Relaxed structures from a DFT study of interstitial C near the interface of Al2O3 on 4H-SiC(0001)

They can include metastable forms and reference structures, such as a clean host or a free molecule. Learned potentials proposed many of the starting structures, and made any amorphous part.

A periodic cell (Al100C151H8O162Si150), relaxed in HSE06:
571
Lattice="10.6706 11.0892 0 -11.5242 11.0892 0 0.2194 0.2714 24.2736" pbc="T T T"
C 4.296 4.479 0.136
C -3.379 11.874 0.098
C -0.761 3.093 0.219
C -3.797 3.743 0.231
C -4.632 6.656 0.205
C 0.418 8.219 0.194
C 5.593 9.659 0.221
C 7.751 11.898 0.151
C -1.223 14.158 0.224
C -4.215 14.836 0.231
C 3.85 15.519 0.188
C 0.027 19.338 0.212
C 0.057 0.095 0.306
C 1.28 5.241 0.341
C -7.677 7.496 0.291
C 3.438 7.555 0.261
C -2.448 8.906 0.267
C -5.536 9.596 0.257
C 2.565 10.497 0.284
C -0.396 11.175 0.287
C -6.359 12.59 0.321
C 4.74 12.611 0.332
C -9.27 13.291 0.255
C 0.818 16.336 0.341
C -5.039 17.795 0.275
C -2.843 20.031 0.283
C -1.645 5.979 0.431
C -8.454 10.321 0.435
C 1.77 13.432 0.361
C -2.076 17.081 0.413
Si -2.487 2.528 0.804
Si -6.369 6.184 0.766
Si 4.739 6.222 0.777
Si 1.702 7.026 0.84
Si -4.215 8.387 0.822
Si 6.899 8.439 0.837
Si -5.054 11.341 0.819
Si 6.062 11.374 0.837
Si -2.942 13.593 0.792
Si -5.934 14.356 0.824
Si 0.468 1.827 0.869
Si 2.631 4.005 0.873
Si -3.377 5.451 0.897
Si 3.918 9.236 0.913
Si -10.186 9.909 0.948
Si 0.856 9.901 0.889
Si -2.124 10.678 0.851
Si 9.004 10.696 0.897
Si 0.017 12.922 0.88
Si 5.175 14.357 0.867
Si -3.803 16.552 0.911
Si 1.265 18.109 0.865
Si -1.194 7.702 0.988
Si -8.027 12.026 0.957
Si 3.051 12.174 0.987
Si 2.184 15.15 0.98
Si -0.847 15.83 1.046
Si -1.607 18.808 0.972
Si -0.389 4.745 1.061
Si -7.175 9.151 1.052
C -2.497 2.528 2.734
C -6.367 6.22 2.712
C 4.731 6.235 2.703
C -4.194 8.424 2.737
C 6.904 8.454 2.743
C -5.064 11.379 2.736
C 6.039 11.398 2.748
C -2.935 13.604 2.722
C -5.933 14.361 2.733
C 0.495 1.804 2.765
C 2.611 4.003 2.759
C -3.372 5.474 2.787
C 1.753 6.975 2.751
C -1.218 7.707 2.842
C 3.886 9.22 2.784
C -10.207 9.923 2.827
C 0.906 9.927 2.777
C -2.088 10.666 2.753
C 9.015 10.675 2.786
C -8.051 12.129 2.817
C 3.036 12.156 2.829
C 0.054 12.891 2.773
C 5.17 14.359 2.764
C 2.174 15.122 2.832
C -3.797 16.564 2.791
C 1.312 18.057 2.776
C -1.645 18.797 2.837
C -0.381 4.745 2.885
C -7.187 9.162 2.886
C -0.82 15.83 2.876
Si -1.225 1.31 3.399
Si 0.916 3.51 3.436
Si -2.103 4.239 3.432
Si -5.084 4.996 3.392
Si 3.039 5.743 3.373
Si 0.064 6.483 3.449
Si -2.935 7.2 3.415
Si -5.901 7.923 3.41
Si 5.18 7.957 3.364
Si -8.921 8.685 3.444
Si 2.185 8.694 3.406
Si -0.805 9.442 3.415
Si -3.789 10.155 3.384
Si 7.312 10.174 3.401
Si -6.759 10.901 3.436
Si 4.339 10.922 3.421
Si -9.766 11.646 3.425
Si 1.322 11.648 3.416
Si -1.666 12.388 3.39
Si -4.645 13.115 3.358
Si 6.465 13.124 3.378
Si -7.623 13.864 3.4
Si 3.474 13.886 3.432
Si -2.538 15.32 3.428
Si -5.515 16.086 3.377
Si 2.612 16.85 3.415
Si -3.365 18.298 3.41
Si -1.237 20.529 3.441
Si 0.472 14.601 3.452
Si -0.376 17.568 3.459
C -1.225 1.306 5.298
C 0.916 3.51 5.316
C -2.091 4.248 5.317
C -5.078 4.998 5.29
C 3.041 5.734 5.277
C 0.061 6.475 5.325
C -2.936 7.209 5.305
C -5.911 7.936 5.305
C 5.175 7.952 5.27
C -8.915 8.683 5.329
C 2.188 8.687 5.298
C -0.8 9.439 5.301
C -3.79 10.159 5.283
C 7.307 10.168 5.294
C -6.772 10.907 5.316
C 4.325 10.913 5.304
C -9.766 11.646 5.312
C 1.33 11.645 5.302
C -1.658 12.389 5.289
C -4.647 13.12 5.267
C 6.456 13.124 5.282
C -7.627 13.868 5.294
C 3.47 13.872 5.315
C 0.481 14.599 5.328
C -2.521 15.333 5.313
C -5.506 16.087 5.276
C 2.615 16.833 5.31
C -0.373 17.561 5.337
C -3.366 18.301 5.301
C -1.234 20.526 5.323
Si 0.482 1.788 5.933
Si 2.621 4.011 5.921
Si -0.374 4.744 5.932
Si -3.369 5.487 5.925
Si -6.347 6.225 5.937
Si 4.746 6.229 5.908
Si 1.768 6.962 5.93
Si -1.228 7.71 5.923
Si -4.214 8.439 5.931
Si 6.878 8.444 5.92
Si -7.197 9.176 5.933
Si 3.897 9.182 5.919
Si 0.909 9.917 5.925
Si -2.086 10.664 5.915
Si 9.011 10.669 5.928
Si -5.066 11.395 5.913
Si 6.032 11.399 5.92
Si -8.056 12.141 5.922
Si 3.039 12.141 5.922
Si 0.05 12.872 5.93
Si -2.949 13.611 5.918
Si 8.155 13.615 5.928
Si -5.917 14.361 5.904
Si 5.184 14.363 5.919
Si 2.189 15.104 5.935
Si -0.809 15.832 5.94
Si -3.799 16.576 5.918
Si -1.661 18.799 5.936
Si 0.477 21.009 5.94
Si 1.333 18.052 5.954
C 0.483 1.784 7.816
C 2.621 4.009 7.808
C -0.376 4.741 7.816
C -3.36 5.493 7.805
C 4.75 6.23 7.8
C 1.766 6.953 7.816
C -1.227 7.711 7.799
C -4.221 8.444 7.815
C 6.876 8.443 7.806
C -7.203 9.182 7.827
C 3.894 9.181 7.813
C 0.914 9.908 7.808
C -2.085 10.663 7.798
C 9.01 10.668 7.811
C -5.073 11.392 7.796
C 6.023 11.393 7.802
C -8.057 12.142 7.804
C 3.04 12.139 7.803
C 0.057 12.869 7.811
C -2.949 13.612 7.806
C 8.148 13.614 7.816
C -5.91 14.365 7.794
C 5.186 14.365 7.805
C 2.19 15.099 7.82
C -0.805 15.831 7.821
C -3.787 16.582 7.8
C 4.322 17.317 7.822
C 1.335 18.045 7.837
C -1.657 18.801 7.812
C 0.484 21.002 7.822
Si -0.811 3.009 8.432
Si 1.333 5.229 8.448
Si -1.654 5.992 8.437
Si 3.469 7.455 8.444
Si 0.48 8.181 8.442
Si -2.514 8.937 8.435
Si 8.581 8.94 8.443
Si 2.614 10.418 8.445
Si -0.369 11.135 8.428
Si -3.378 11.882 8.428
Si 7.718 11.886 8.442
Si -6.344 12.637 8.413
Si 4.752 12.636 8.419
Si -9.329 13.374 8.437
Si 1.768 13.37 8.438
Si -1.237 14.096 8.424
Si -4.209 14.872 8.445
Si -7.193 15.592 8.426
Si 3.902 15.591 8.438
Si -2.084 17.082 8.443
Si -5.063 17.805 8.447
Si -0.798 22.231 8.438
Si -4.636 6.716 8.455
Si -5.497 9.674 8.464
Si 5.601 9.669 8.456
Si -8.485 10.421 8.451
Si 6.889 14.873 8.454
Si 0.903 16.32 8.46
Si 3.041 18.548 8.462
Si 0.05 19.275 8.457
C -0.825 2.993 10.31
C -1.639 6.006 10.307
C -4.632 6.714 10.336
C 3.458 7.449 10.342
C 0.486 8.164 10.337
C -2.521 8.942 10.308
C 8.578 8.947 10.322
C 2.613 10.428 10.349
C -0.362 11.118 10.311
C -3.397 11.874 10.317
C 7.697 11.878 10.338
C 4.753 12.647 10.287
C -6.346 12.651 10.283
C -9.325 13.379 10.342
C 1.776 13.374 10.345
C -1.245 14.08 10.3
C -7.191 15.585 10.322
C 3.903 15.586 10.328
C -2.066 17.099 10.314
C -5.057 17.801 10.332
C -0.793 22.216 10.321
C 1.329 5.209 10.354
C -5.508 9.675 10.375
C 5.592 9.661 10.36
C -8.489 10.435 10.354
C -4.195 14.892 10.364
C 6.898 14.895 10.367
C 0.902 16.304 10.365
C 3.034 18.548 10.36
C 0.06 19.263 10.353
Si 0.478 1.773 10.897
Si 2.629 4.01 10.929
Si -0.41 4.73 10.934
Si 4.766 6.227 10.932
Si 3.883 9.171 10.946
Si 0.913 9.879 10.947
Si -2.093 10.657 10.896
Si 9.005 10.665 10.913
Si -8.036 12.165 10.941
Si 3.067 12.158 10.943
Si 0.053 12.854 10.886
Si -2.957 13.592 10.874
Si 8.131 13.6 10.897
Si -5.897 14.363 10.907
Si 5.197 14.363 10.91
Si 2.201 15.098 10.933
Si -0.837 15.818 10.932
Si 4.339 17.317 10.94
Si -3.311 5.552 11.027
Si 1.757 6.922 10.955
Si -1.239 7.726 10.95
Si -4.22 8.432 10.99
Si 6.879 8.428 10.996
Si -7.218 9.188 10.963
Si -5.11 11.41 10.968
Si 5.981 11.392 10.969
Si -3.738 16.641 11.028
Si 1.331 18.02 10.967
Si -1.663 18.82 10.964
Si 0.482 20.983 10.959
H 0.511 1.732 12.372
H 4.734 6.197 12.423
H 0.08 12.811 12.359
H 4.308 17.283 12.432
O -0.53 4.659 12.516
O -2.02 10.723 12.527
O -3.065 13.497 12.532
O -0.965 15.74 12.512
O 2.786 4.02 12.61
O 1.841 6.862 12.619
O -1.354 7.896 12.603
O -4.189 8.302 12.586
O 6.925 8.298 12.595
O -7.344 9.308 12.614
O 3.773 9.262 12.596
O 0.897 9.663 12.592
O 9.102 10.742 12.551
O 5.759 11.449 12.6
O -5.315 11.532 12.609
O 3.213 12.243 12.619
O -7.902 12.264 12.612
O 8.012 13.535 12.559
O -5.903 14.278 12.581
O 5.185 14.287 12.578
O 2.352 15.112 12.608
O 1.426 17.977 12.633
O -1.766 18.994 12.621
O 0.461 20.786 12.608
O -3.106 5.726 12.652
O -3.538 16.815 12.654
Al -2.995 7.435 13.542
Al 4.259 10.83 13.451
Al -6.835 10.896 13.504
Al -7.486 14.004 13.517
Al 3.59 14 13.53
Al -2.161 15.146 13.647
Al -3.408 18.509 13.553
Al -1.738 4.093 13.658
Al 1.996 8.468 13.668
Al -0.921 9.406 13.687
Al -1.944 12.103 13.738
Al -4.602 13.353 13.671
Al 6.475 13.446 13.737
Al 1.63 19.615 13.668
Al -1.365 20.533 13.699
Al 9.133 12.132 13.774
Al 2.552 5.413 13.913
Al 2.137 16.536 13.902
O -0.769 2.613 14.141
O -1.18 13.679 14.11
O -0.584 11.096 14.37
O 10.432 11.103 14.488
O -3.783 14.799 14.524
O -3.362 3.774 14.568
O -2.403 8.91 14.61
O -8.367 10.129 14.63
O 2.711 10.132 14.577
O -3.546 12.07 14.595
O 7.523 12.112 14.604
O -6.466 12.947 14.593
O 4.715 13.059 14.61
O -2.806 19.966 14.635
O 3.932 4.384 14.707
O 2.884 7.08 14.711
O 3.504 15.492 14.689
O 2.454 18.205 14.728
O 0.462 8.679 14.765
Al 1.121 11.082 14.831
O 1.63 12.789 14.83
O 0.093 19.948 14.816
O 1.264 4.544 14.944
Al -10.043 10.961 14.919
O 0.84 15.655 14.909
O -1.345 5.24 15.036
O -9.556 12.685 14.957
Al 0.298 13.897 15.017
O -1.774 16.284 15.034
Al 0.697 2.78 15.084
O -5.901 10.374 15.07
O 5.147 10.486 15.129
O -3.498 6.83 15.216
O -3.893 17.89 15.238
Al -3.176 5.147 15.695
Al -3.63 16.174 15.656
Al -4.437 11.156 15.769
Al 6.694 11.179 15.8
Al 0.135 5.51 15.933
Al -0.29 16.589 15.922
Al -7.228 9.594 16.039
Al 3.821 9.639 16.048
Al -2.971 8.377 16.207
Al 4.311 12.463 16.201
Al -3.362 19.449 16.234
Al -6.825 12.541 16.26
Al -7.079 15.534 16.391
Al 4.005 15.457 16.369
Al 2.882 7.191 16.463
Al 2.413 18.25 16.49
Al 0.376 8.613 16.597
O 0.589 10.663 16.556
O -0.535 13.432 16.582
O -5.279 15.477 16.617
O 0.552 17.992 16.586
O -0.159 2.432 16.659
O 1.025 6.871 16.674
O -10.499 10.607 16.739
O 5.768 15.467 16.722
Al -0.001 19.728 16.656
O -6.555 7.958 16.787
O 4.549 8.048 16.823
O 2.321 8.892 16.838
O -5.147 12.494 16.806
O -3.832 9.965 16.925
O 7.39 10.002 16.914
O 5.948 12.458 16.875
O -8.736 8.905 16.983
O -7.528 11.114 16.988
O 3.439 11.147 16.98
O -1.403 8.46 17.121
O 3.618 13.847 17.109
O 3.259 5.583 17.249
O -7.489 13.939 17.153
O 2.817 16.584 17.21
O -1.791 19.491 17.183
O -2.298 5.076 17.294
O -2.701 16.031 17.275
Al 0.229 0.962 17.541
Al -0.194 11.997 17.523
O -0.092 15.744 17.532
O 0.236 4.785 17.59
Al -4.606 14.035 17.567
Al -1.145 3.618 17.717
O -3.816 7.425 17.699
Al 6.373 14.034 17.655
Al -1.479 14.582 17.672
O -4.245 18.529 17.715
Al 1.903 10.464 17.803
Al -9.018 10.602 17.843
O -2.95 13.592 17.94
O 8.04 13.716 17.992
Al -5.481 7.662 18.158
Al 5.62 7.797 18.226
O -9.631 12.328 18.223
Al 1.74 5.392 18.329
O 1.392 12.184 18.329
Al 1.473 16.062 18.301
Al -3.067 17.368 18.32
Al -2.484 6.461 18.358
O -1.382 11.167 18.536
O 9.623 11.387 18.529
Al 2.877 13.11 18.546
O 0.561 9.088 18.586
Al -8.38 13.513 18.61
Al -4.1 10.231 18.721
Al 7.207 10.317 18.72
O 0.138 19.903 18.781
Al -1.228 9.099 18.929
O 5.606 9.485 18.931
O -5.623 9.275 19.028
Al -1.637 19.83 18.982
O -5.334 14.484 19.118
O 2.17 3.786 19.163
O -0.924 13.692 19.207
O 1.956 14.544 19.169
O -0.661 2.861 19.294
O 2.623 10.127 19.331
Al -2.426 12.463 19.316
O 5.718 14.511 19.343
O -1.32 7.25 19.403
Al 8.686 12.65 19.38
O -5.783 6.376 19.483
O -8.397 10.472 19.499
O -4.139 11.823 19.456
O 4.184 12.222 19.468
O -1.822 18.024 19.457
O 5.268 6.509 19.552
O -2.916 9.312 19.615
O 6.946 11.912 19.557
O 1.27 17.184 19.627
O 1.678 6.625 19.669
O 8.307 9.284 19.652
Al 4.283 10.365 19.737
O -3.739 16.491 19.681
O -3.009 5.515 19.77
Al 1.794 8.524 19.812
Al -4.65 5.061 19.947
Al 1.059 18.937 19.907
Al -7.019 9.592 20.032
O -7.438 12.768 19.981
Al 0.836 3.06 20.121
Al 0.561 13.89 20.081
Al -5.409 16.058 20.088
O -7.828 8.042 20.203
Al 5.505 13.071 20.423
O 3.519 8.443 20.511
Al -5.821 13.463 20.468
O 1.204 1.415 20.741
Al -2.585 17.144 20.835
Al -1.739 6.33 20.922
Al -8.731 11.654 20.854
O -0.897 9.709 21.012
Al 3.909 17.961 20.962
Al 4.448 7.151 21.051
O 1.047 12.451 21.053
O -6.523 14.994 21.134
O -1.196 20.77 21.07
O 0.518 4.405 21.171
O -1.996 12.232 21.177
O 9.119 12.269 21.191
O 0.27 15.213 21.218
Al 1.407 5.996 21.434
Al -2.634 9.209 21.413
O 1.408 9.013 21.54
Al 8.605 9.224 21.487
O 4.535 10.479 21.509
Al -0.445 11.39 21.502
Al 10.656 11.432 21.494
Al 1.162 16.815 21.466
O 0.384 18.521 21.517
O 3.977 13.65 21.594
O 2.998 16.574 21.647
O 3.295 5.952 21.691
O -0.191 6.936 21.741
O -2.928 7.431 21.68
O -6.812 10.292 21.67
O -4.728 5.122 21.784
O -5.511 7.856 21.799
O 5.822 8.005 21.844
O -9.494 10.079 21.819
O -4.441 13.449 21.775
O 6.741 13.432 21.808
O -3.122 18.515 21.765
O -4.823 16.462 21.901
O -3.961 10.324 21.966
O 7.303 10.377 21.986
O -2.264 15.744 21.955
O -1.95 4.763 22.054
Al 3.022 9.454 22.079
Al 2.535 12.575 22.114
Al -3.389 12.023 22.327
O 2.701 3.366 22.351
Al 7.825 12.057 22.406
Al -3.493 3.959 22.54
Al 4.046 4.552 22.462
Al -4.302 6.783 22.536
Al -0.063 8.604 22.51
Al 5.762 9.686 22.533
Al -0.207 19.997 22.514
Al -5.445 9.532 22.59
O -8.435 12.334 22.555
Al -3.919 15.063 22.556
Al 3.581 15.141 22.628
Al -4.578 18.029 22.649
Al -0.695 15.228 22.728
Al -0.341 4.345 22.754
Al -8.166 9.878 22.925
O 3.657 8.23 23.141
O -1.806 9.148 23.135
O 2.698 11.021 23.058
O -0.082 11.411 23.147
C -8.804 13.425 23.099
O 0.24 0.421 23.169
O 1.12 5.388 23.225
O -7.6 8.193 23.171
O 2.171 13.948 23.18
O 0.662 16.425 23.202
O -2.141 20.302 23.177
H -6.19 12.829 23.501
H 4.946 12.869 23.512
H -1.384 6.33 23.618
H -1.808 17.398 23.597
